First-principles data

fluorinated wurtzite ZnO(10-10), with 11.9 F per nm², surface Zn atom (bonded to 2 F and O, and to N of the adsorbate; 0.2 Å below the adsorbate-free surface's top heavy atom) beside intact adsorbed aniline, coverage 0.75 per nm² by r²SCAN+rVV10 (remark: the surface is metastable, as it has a lower form; a bond of the surface opens) -> minimum Zn–F bond length 1.92 angstrom, largest bond length d(Zn–F) 1.96 angstrom, r(Zn-O) 1.94 angstrom, zinc–nitrogen bond distance to the adsorbate 2.03 angstrom